Simulation summary

Mg$_{2}$Ir$_{2}$Ga$_{3}$ intermetallic (#12) by r²SCAN => enthalpy of formation -0.50 eV/atom